{"compound": "NbMo4Pt2Cu", "space_group": "P-4m2", "system": "Ag substituting for Cu, 1 in 4", "method": "DFT-HSE06", "energy of substitution [eV]": 1.0}
{"compound": "Y2Al3Si2", "space_group": "C2/m", "system": "Zr substituting for Y, 1 in 8", "method": "DFT-PBEsol", "energy of substitution [eV]": 0.2}
{"compound": "CaSiF6", "space_group": "Fm-3m", "system": "neutral Si vacancy, 32-atom cell", "method": "DFT-r2SCAN", "average outward relaxation of the first-neighbor shell around the defect [angstrom]": -0.024, "maximum host-atom displacement [angstrom]": 0.024}
{"compound": "ordered Ga0.75Al0.25As(11-20) slab", "space_group": "P3m1", "system": "6.0 Å thin film", "method": "PBE0@PBE", "calculated lowest direct bandgap [eV]": 2.247, "lab value": "Ga0.75Al0.25As (alloy, F-43m): band gap 1.81 eV (film, 300 K, direct, reflectivity)"}
{"compound": "Ti3C2Si MAX phase", "system": "Sb substitutional on Si (SbSi), 1 in every 8 substituted", "method": "DFT-HSE06", "DOS within ~0.4 eV of E_F [states/eV per atom]": 0.255}
{"compound": "Zn4Mg4SeTe7", "space_group": "Pmm2", "method": "PET-OMat-S (machine-learned potential)", "bulk modulus K [GPa]": 39}
{"compound": "GeSiCSn(010) slab", "space_group": "Pmm2", "system": "16.9 Å thin film", "method": "DFT-PBEsol", "work function φ [eV]": 4.4}
{"compound": "HgZnO2", "space_group": "R-3m", "system": "(11-20) surface, 6.4 Å film", "method": "r2SCAN+D4", "electron affinity [eV]": 4.2}